DFT results

Within r²SCAN, Pb replacing Ge in PtLaGeSi in P2₁/m (substituted fraction x = 1/8) is found to have a substitution energy E_sub of 0.92 eV.
Within MACE-MPA-0 (machine-learned potential), Sn₂In₃PtY₃ in P6̄2m (remark: without LO-TO splitting) is found to have a highest-frequency Γ mode without LO–TO splitting of 155 cm^-1.
Within PBEsol, Hf replacing Zr (8-fold site) in Pb₃Zr₅Te in P6₃/mcm (substituted fraction x = 1/20) is found to have a substitution energy E_sub of 0.42 eV.
Ru₅Mo₃(112̄0) surface in P6̄m2 (d_slab = 4.1 Å) was studied in PET-MAD-S 1.6 (machine-learned potential), where its surface energy per unit area equals 2.95 J m⁻².